According to LAK on r2SCAN geometries, an H that isn't a hydroxyl's at an O vacancy holding one H (charge 0; with one electron trapped on metals) in amorphous mixed oxide of indium, gallium and zinc in the atomic proportions 1:1:2 (remark: not checked against measurements; a learned potential made the glass; such forms are almost never the stable ones; some sites may ionize in a larger cell; some sites have a separate and much higher structure than the next lower charge's) has a ¹H A_iso, averaged over the 4 sites where it is bonded to 2 Zn of 23 MHz.